{"compound": "Ti2Se", "space_group": "P63/mmc, No. 194", "system": "cell parameters taken from Hf2Se", "method": "PBEsol+DMFT", "largest paramagnetic-state d-shell local moment at long times [Bohr magnetons]": 0.202, "largest instantaneous d-shell magnetic moment [Bohr magnetons]": 1.664, "quasi-particle mass in units of the bare band mass": 1.299}
{"compound": "Heusler InNi2Mg", "method": "GGA-PBEsol", "ρ(300 K) [μΩ-cm]": 6.3}
{"compound": "In2ScAlN4", "space_group": "Cmmm, No. 65", "method": "GW (G0W0 from HSE06)", "theoretical energy band gap [eV]": 2.25}
{"compound": "CuSiO3", "space_group": "Pmma, No. 51", "system": "ε_[010] = +1.5%, uniaxial", "method": "rMS-RPBEl", "remark": "not the ground state", "net magnetization [μB per atom]": 0.20}